{"formula": "SiFCH3* → CH3* + SiF* reaction on silicon-terminated MnP-type RhSi(011) (axes b < a < c)", "xc": "optB88-vdW//rev-vdW-DF2", "remark": "the same calculation in rev-vdW-DF2 missed its lab check", "activation energy (E_a) relative to the adsorbed reactant state [eV]": 0.95}
{"formula": "Ru adatom on a pseudomorphic monolayer of Ag on Ru(0001)", "xc": "r2SCAN+rVV10", "remark": "this method missed its lab check on metal adatoms; the added element's arrangement is assumed", "ΔE_ads from the free atom (negative = exothermic) [eV]": -2.762}
{"formula": "amorphous oxide with a metal composition of In:Ga:Zn = 1:2:1", "case": "O atom (bonded to 1 In and 2 Ga at 1.90 to 2.06 Å), defect-free, quenched sample 2", "xc": "r2SCAN with semicore states", "remark": "such values missed their lab check; a learned potential made the glass", "¹⁷O QCC (C_Q) [MHz]": 4.58}
{"formula": "lone Pd adatom at a step of W(110) whose edge runs along a close-packed row", "xc": "r2SCAN+rVV10", "remark": "the slab's magnetism may be an artefact", "E(step foot) − E(terrace) [eV]": -0.262}
{"formula": "gaseous Ta(O)H", "case": "name: hydridooxotantalum", "xc": "r2SCAN-D4//ωB97X-D3(BJ)", "remark": "not checked against measurements; a ground state's spin is unsure", "vertical ionization energy [eV]": 7.95, "adiabatic ionization energy (AIE) [eV]": 7.84, "EA_v [eV]": 1.15, "EA_ad [eV]": 1.19}
{"formula": "aqueous-phase Si–O bond scission by H2O, assisted by H3PO4, in the Si(OH)3–OB(OH)2 cluster model of borosilicate glass", "case": "3 further explicit waters, etchant at 1 mol/L, associative path", "xc": "r2SCAN-D4/SMD//B3LYP-D4", "remark": "this method missed its lab check", "Gibbs free energy of association of the separated reactants into the reactant complex at 25 °C [kJ/mol]": 14.0, "G_rel of the 1st TS (forming Si–O bond, 25 °C, zero at separated reactants) [kJ/mol]": 62.3, "G_rel of the 1st intermediate (adduct, T = 25 °C, referenced to separated reactants) [kJ/mol]": 48.0, "Gibbs free energy change from the isolated reactants to the second transition state (involving 2 H transfers) at 25 °C [kJ/mol]": 53.2, "Gibbs energy ΔG of the 2nd intermediate (addition complex) relative to the infinitely separated reactants at 25 °C [kJ/mol]": 54.0, "free energy of the third transition state (Si-O bond breaking with hydrogen transfer) with respect to the isolated reactants at 25 °C [kJ/mol]": 51.7}
{"formula": "bare (10-10) face of AlN", "case": "Mo atom (bonded to 2 O and 2 Cl, and to N of the surface) of intact adsorbed MoO2Cl2, coverage 1.08 per nm²", "xc": "r2SCAN on r2SCAN+rVV10 geometries", "remark": "partly dissociated, with a bond stretched by over 18%; at best metastable, as a reacted form is lower", "ground-state q_Bader(Mo) [e]": 2.48}
{"formula": "Ge-O bond breaking by H3PO4(aq) in GeO2 modeled as a GeF3-OGe(OH)3 cluster", "case": "3 further explicit waters, etchant at 1 mol/L, associative path", "xc": "ωB97M-V/SMD//B3LYP-D4", "remark": "this method missed its lab check; no saddle was found, so a constrained structure stands in for it; in ωB97M-V/SMD it lies below a neighboring minimum, so is no barrier from that side", "free energy of TS1 (Ge–O formation with H transfer) relative to the isolated reactants at 25 °C [kJ/mol]": 14.8}
{"formula": "BaMg2Ge2", "sg": "I4/mmm", "case": "r2SCAN structure", "xc": "LAK + Boltzmann transport with a constant relaxation time", "remark": "the same calculation in r2SCAN missed its lab check on Hall coefficients for a constant mean free path; the mean Hall coefficient's sign depends on the scattering that is assumed", "weak-field ordinary Hall coefficient at 295 K with the magnetic field along the a axis [×10⁻¹⁰ m³/C]": 17.2, "initial slope dρ_H/dB of the ordinary Hall resistivity at 295 K for B ∥ c (negative if electron-like) [×10⁻¹⁰ m³/C]": 14.9, "ordinary ⟨R_H⟩ (295 K, B → 0, orientation average) [×10⁻¹⁰ m³/C]": 16.4}
{"formula": "amorphous oxide with a metal composition of In:Ga:Zn = 1:1:2", "case": "O atom (neighbours Zn at 1.94 Å (which has 4 O), In at 2.13 Å (5 O), In at 2.27 Å (4 O), In at 2.38 Å (5 O); 3.78 Å from the defect) at an O vacancy (charge 0; the missing O was bonded to 2 In and 1 Ga; nearest metals In at 2.0 Å, In at 2.4 Å, Ga at 2.6 Å, Zn at 3.1 Å and In at 3.8 Å), 1 eV broadening, energy scale calibrated to ZnO's measured peak", "xc": "LAK with a full core hole on r2SCAN geometries", "remark": "not checked against measurements; a learned potential made the glass", "O K-edge XANES peak height (absolute cross section, peak 1 of 3) [Mb]": 0.90, "O K-edge XAS peak cross-section (peak 2 of 3) [Mb]": 0.68, "O K-edge XANES peak cross-section (peak 3 of 3) [Mb]": 0.83}
{"formula": "gas-phase dissociative electron attachment e⁻ + GaH3(OMe2) → GaH3⁻ + Me2O", "xc": "ωB97M-V//ωB97X-D3(BJ)", "remark": "not checked against measurements", "thermochemical threshold at 0 K [eV]": 0.38}
{"formula": "CH3NH* → CH3* + NH* on Si-terminated NbSi2(10-12)", "xc": "RPBE//rev-vdW-DF2", "remark": "not checked against measurements; the surface itself rearranges", "energy change of the surface reaction, each species adsorbed on its own [eV]": -0.53}
{"formula": "the reaction CH3C(N)NH* → CH3C(N)N* + H* on Co(0001)", "xc": "rev-vdW-DF2", "remark": "not checked against measurements", "energy change of the surface reaction, each species adsorbed on its own [eV]": -0.01}
{"formula": "a bilayer of α-In2Se3 (fourfold side down) on α-In2Se3 (fourfold side up) in AcBbA BcCaB stacking", "case": "under a vertical pressure of 0.5 GPa, sites lettered from the bottom, anions in capitals", "xc": "r2SCAN+rVV10", "remark": "not checked against measurements; a layer's own planes slip at some shifts, so it may keep its form only by symmetry", "van der Waals gap (distance between facing atomic planes) [angstrom]": 3.035, "electrostatic potential difference (vacuum above minus vacuum below) [mV]": -1.2, "ω_shear (rigid layers) [cm^-1]": 13.4, "out-of-plane rigid-layer mode frequency [cm^-1]": 24.0, "site-averaged interlayer electrostatic potential difference φ_upper − φ_lower [mV]": -2.5, "sheet density of electrons donated by the lower layer to the upper layer [×10¹² cm⁻²]": 0.44}
{"formula": "clean Si(100)-p(2×2) with buckled dimers", "case": "surface Si atom (bonded to 3 Si, and to C of the adsorbate; 0.2 Å below the adsorbate-free surface's top heavy atom) beside reacted AlMe3 (split into C2H6Al (on Si) and CH3 (on Si)), coverage 0.85 per nm²", "xc": "PBEsol ΔSCF on r2SCAN+rVV10 geometries", "remark": "its lab check passed, but had no case like this; other products may be lower", "Si 2p3/2 core-electron binding energy (CEBE) from the adsorbate-free substrate's vacuum level on a scale anchored to one measured line [eV]": 104.53, "Si 2p3/2 BE shift from the substrate signal [eV]": 0.19}
{"formula": "single N-for-O substitution in a low-density model of amorphous InGaZnO4 at 4.75 g/cm³", "case": "at an O site originally bonded to Ga at 1.83 Å, In at 2.10 Å, In at 2.21 Å", "xc": "DFT-r2SCAN", "remark": "a learned potential made the glass; not checked against measurements, and a related check on crystals missed; a single hole may be bound too weakly; one site in one model", "(+1/0) charge transition level below the CBM [eV]": 1.43, "(0/-1) charge transition level below the CBM [eV]": 0.27, "(+1/0) charge transition level above the VBM [eV]": 0.05, "(0/-1) charge transition level above the VBM [eV]": 1.21}